We ran PBE0-D3(BJ) on the gas-phase reaction Mn(iPr-amd)2 → Mn(iPr-amd) + iPr-amd (iPr-amd: N,N'-diisopropylacetamidinato) (remark: not checked against measurements) and found that its bond dissociation enthalpy at 298 K is 383.7 kJ/mol and its reaction entropy at 298 K and 1 bar is 201 J/(mol K).

When an adsorption layer of CN on the (10-11) facet of hexagonal MoSi₂ with silicon termination (1.07 nm² cell) is calculated with RPBE//rev-vdW-DF2 (remark: not checked against measurements; the surface itself rearranges; at best metastable in rev-vdW-DF2; lies above a mixture of thinner and denser layers in rev-vdW-DF2; may be far too high, as forms that rebuild the surface were set aside), the mean formation energy per adsorbate (9.4 per nm², against CH4(g), NH3(g) and H2(g)) is 3.12 eV and the mean formation energy per adsorbate (11.2 per nm², against CH4(g), NH3(g) and H2(g)) is 3.22 eV.

When a pair of neutral S and Tc atoms in vacuum (lowest electronic state found, the interaction energy over the bare nuclei's repulsion) is calculated with scalar-relativistic r2SCAN (remark: not checked against measurements; r2SCAN's free Tc atom has a configuration that isn't the lowest in CCSD(T)), the screening function (0.9 Å apart) is 0.0156, the screening function (1 Å apart) is 0.0106, the screening function (1.1 Å apart) is 0.00718, the screening function (1.2 Å apart) is 0.00481, the screening function (1.3 Å apart) is 0.00313 and the screening function (1.4 Å apart) is 0.00186.

We ran PBEsol ΔSCF on r2SCAN+rVV10 geometries on a C atom (in C3H5O2; bonded to 3 H and C) of reacted EtCOOH (split into C3H5O2 (on Si) and H (on O)) on dried amorphous SiO2, with strained, exposed Si and 1.4 free OH per nm² (coverage 0.69 per nm²) (remark: its lab check passed, but had no case like this; one small patch, and a learned potential made the glass; the surface is metastable, as it has a lower form; other products may be lower) and found that its core-level C 1s binding energy (from the vacuum level of the adsorbate-free surface, calibrated to one measured line) is 291.15 eV.

We ran r2SCAN+rVV10 on the reaction O-H* + HfCp2Me2 → O-Hf(C5H5)2Me* + CH4 (HfCp2Me2 = bis(cyclopentadienyl)dimethylhafnium) at a full inhibitor layer of bis(dimethylamino)dimethylsilane (bound by SiMe2(NMe2)2 + H* → SiC4H12N* + C2H7N; 1.7 per nm²), less one molecule per cell, on amorphous HfO₂ with 6.7 OH/nm² (1.19 nm² cell) (remark: one patch of a glass that a learned potential made) and found that its reacting H-C distance at the transition state is 1.36 Å, its reacting Hf-O distance at the transition state is 2.69 Å, its reacting O-H distance at the transition state is 1.27 Å and its reacting Hf-C distance at the transition state is 2.47 Å.

We ran HSE06-D3(BJ)//r2SCAN+rVV10 on the reaction AsH3(g) + Cl* → AsH2* + HCl(g) (exchange with a surface group; the two bonds swap partners) at a surface Ge atom next to Si on Cl:Si(001)-2×1 (2.36 nm² cell) (remark: not checked against measurements) and found that its activation barrier (from the adsorbed state) is 0.72 eV, its transition-state energy (relative to the separated reactants) is 0.52 eV and its reverse barrier (from the adsorbed products) is 0.50 eV.

When wurtzite GaN with Y on 16.7% of the cation sites ((0001) film at -3% biaxial strain, one quasi-random Ga40Y8N48 cell) is calculated with DFT (r2SCAN) (remark: the same calculation in r2SCAN+rVV10 missed its lab check), the optical permittivity perpendicular to c is 5.61 and the optical permittivity along c is 5.89.

We ran DFT-PBEsol on Al (Fm-3m) (in biaxial tension in (100), equal strains in the plane, free along its normal) and found that its mean in-plane true stress (at 0.8% biaxial strain) is 0.86 GPa, its mean in-plane true stress (at 2% biaxial strain) is 2.02 GPa, its mean in-plane true stress (at 4% biaxial strain) is 3.63 GPa, its mean in-plane true stress (at 6% biaxial strain) is 5.06 GPa, its mean in-plane true stress (at 8% biaxial strain) is 6.23 GPa and its mean in-plane true stress (at 9% biaxial strain) is 6.37 GPa.

When the gas-phase dissociative electron attachment e⁻ + MoCl3(OMe) → MoCl2(OMe) + Cl⁻ is calculated with PBE0-D3(BJ)//ωB97X-D3(BJ) (remark: not checked against measurements), the thermochemical threshold energy at 0 K is -0.13 eV.

When SiMe3(OMe) adsorbed on β-Si3N4(0001) with 6.0 F and 6.0 NH per nm² (coverage 0.67 per nm², intact) is calculated with CCSD(T)-corrected RPA+rSE//r2SCAN+rVV10 (remark: not checked against measurements), the adsorption energy (negative if bound) is -0.42 eV.

When monoclinic (P21/c) ZrO2 with Sc on 6.25% of the cation sites and compensating vacancies on 1.56% of the O sites (clamped to the polar phase's (111) plane at +3% biaxial strain, in its own lowest orientation, one quasi-random Zr30Sc2O63 cell) is calculated with DFT (LDA) (remark: not checked against measurements), the mean static permittivity (at fixed strain) is 20.7, the static permittivity normal to the film (at fixed strain, with its long axis at about 55° to the film's normal, its twofold axis at about 55° to the film's normal and the normal within its obtuse angle) is 20.8, the mean optical permittivity is 5.38, the lowest principal static permittivity (at fixed strain) is 17.4, the middle principal static permittivity (at fixed strain) is 21.6 and the highest principal static permittivity (at fixed strain) is 23.0.

We ran DFT-PBEsol on anatase TiO2 with 1 Al for Ti and 1 interstitial H in 8 formula units (lowest arrangement found, stress-free, space group P1, the ideal anatase cell's axes a ≤ b, single domain at 0 K and fixed strain) (remark: the same calculation in r2SCAN+rVV10 missed its lab check) and found that its permittivity between fields of ±1 MV/cm (along b) is 54.9, its polarization induced by 1 MV/cm (along b, in the stiffer sense) is 4.74 μC/cm², its energy density stored at 1 MV/cm (along b, in the stiffer sense) is 2.34 J/cm³, its polarization induced by 1 MV/cm (along b, in the softer sense) is 4.81 μC/cm² and its energy density stored at 1 MV/cm (along b, in the softer sense) is 2.38 J/cm³.

We ran binary-encounter-Bethe (BEB) theory on Hartree-Fock orbitals with an ωB97M-V threshold on gaseous TeI (name: tellurium monoiodide) (remark: not checked against measurements) and found that its peak total electron-impact ionization cross section is 10.7 Å² and its electron energy at the peak of the ionization cross section is 51 eV.

When a pair of neutral P and Hf atoms in vacuum (lowest electronic state found, relative to the separate atoms) is calculated with scalar-relativistic CCSD(T) (remark: not checked against measurements; lacks spin-orbit coupling, which matters here; less sure, as one determinant describes the pair poorly), the interaction energy (1.2 Å apart) is 49.17 eV and the interaction energy (1.3 Å apart) is 31.77 eV.

We ran PBEsol on rescaled r2SCAN geometries (VASP) on interstitial potassium at an intrinsic stacking fault on the (111) plane of Si (Fd-3m) (charge +1) (remark: not checked against measurements) and found that its segregation energy (on the lowest site in the fault, negative if bound) is -1.473 eV.

When antisite N on the Ga sublattice (N(Ga)) in hexagonal GaN (charge 0) is calculated with DFT (r2SCAN) (remark: such values missed their lab check, which had only other elements), the initial-state Ga 2p binding-energy shift from the perfect crystal (mean over 3 atoms 3.0 Å from the defect's centre) is 0.13 eV, the initial-state Ga 2p binding-energy shift from the perfect crystal (mean over 6 atoms 3.1 Å from the defect's centre) is 0.37 eV and the initial-state Ga 2p binding-energy shift from the perfect crystal (mean over 3 atoms 3.4 Å from the defect's centre) is -0.55 eV.

We ran r2SCAN+rVV10 on a surface Si atom (bonded to H, 4 Ni and Si; 0.1 Å above the adsorbate-free surface's top heavy atom; one of 2 alike) beside reacted AsH3 (split into AsH (on Ni and Si) and 2 × H (on Si)) on bare, unpassivated NiSi(010) (space group No. 62, Pnma setting, b shortest) (coverage 0.89 per nm²) (remark: the thin slab distorts; the surface is metastable, as it has a lower form; other products may be lower) and found that its bond length Si-H is 1.50 Å, its shortest bond length Si-Ni is 2.27 Å, its longest bond length Si-Ni is 2.44 Å and its bond length Si-Si is 2.47 Å.

When an isolated pair of neutral C and Kr atoms (lowest electronic state found, relative to the separate atoms) is calculated with scalar-relativistic r2SCAN (remark: not checked against measurements), the interaction energy (1.5 Å apart) is 4.213 eV, the interaction energy (1.6 Å apart) is 2.633 eV, the interaction energy (1.8 Å apart) is 0.957 eV, the interaction energy (2 Å apart) is 0.241 eV, the interaction energy (2.2 Å apart) is -0.045 eV and the interaction energy (2.4 Å apart) is -0.131 eV.

We ran HSE06 on r2SCAN+rVV10 geometries on La-doped, O-deficient tetragonal HfO₂ (P42/nmc) with La on 18.8% of cation sites and compensating vacancies on 4.69% of O sites (stress-free, one quasi-random Hf26La6O61 cell) (remark: not checked against measurements; the polar phase is strongly distorted; the tetragonal cell is distorted, and is tetragonal only on average) and found that its highest filled level relative to the polar Pca21 phase's (aligned at the anions) is 0.06 eV and its lowest empty level relative to the polar Pca21 phase's (aligned at the anions) is 0.36 eV.

We ran ωB97M-V//ωB97X-D3(BJ) on the gas-phase dissociative ionization e⁻ + Ti(OMe)4 → Ti(OMe)3⁺ + OCH3 + 2 e⁻ (remark: not checked against measurements) and found that its thermochemical threshold energy at 0 K is 10.58 eV.

We ran transition-state theory on r2SCAN+rVV10 with PBEsol's prefactor on a Rh self-adatom on Rh(111) with 25 at.% Ge in the outermost layer (remark: not checked against measurements; the slab's magnetism may be an artefact; the added element's arrangement is assumed; the prefactor is assumed, and may be tenfold off) and found that its rate per path of exchange with a surface atom (25 °C) is 8.9e-06 s⁻¹, its rate per path of exchange with a surface atom (100 °C) is 0.030 s⁻¹, its rate per path of exchange with a surface atom (250 °C) is 320 s⁻¹ and its rate per path of exchange with a surface atom (400 °C) is 54000 s⁻¹.

When an interstitial Cr atom (Crᵢ) in c-BP (neutral) is calculated with DFT-PBEsol (remark: from a small supercell, whose images affect the defect strongly), the on-site force constant of Cr (in any direction) is 25.4 eV/Å².

We ran HSE06 on r2SCAN+rVV10 geometries on wurtzite Al₀.₈₃Sc₀.₁₇N alloyed with Gd at 16.7% of the cation sites (stress-free, one quasi-random Al32Sc8Gd8N48 cell, uniform polarization reversal through the layered hexagonal structure) (remark: 4f levels left out) and found that its theoretical band gap (at the transition state) is 2.41 eV.

We ran optB88-vdW//rev-vdW-DF2 on the surface reaction Al(C₂H₅)₂Cl_ads → Al(C₂H₅)Cl_ads + C₂H₅_ads at the Al-terminated (001) surface of θ-CuAl₂ (remark: this method puts whole depositions too far uphill) and found that its reaction energy (each species adsorbed separately) is -0.17 eV.